Computed values

Nb7P4 (space group C2/m, no. 12) by rev-vdW-DF2 (remark: not checked against measurements) → ΔE_f (from solid Nb and black phosphorus) -0.90 eV atom⁻¹